| crystal | theory | remark | enthalpy change from reactants to products at 298 K [kJ mol⁻¹] |
|---|---|---|---|
| the gas-phase silylation Ga(CH3)3 + Si2H6 → Ga(SiH3)(CH3)2 + SiH3CH3 | CCSD(T)//ωB97X-D3(BJ) | not checked against measurements | -18.8 |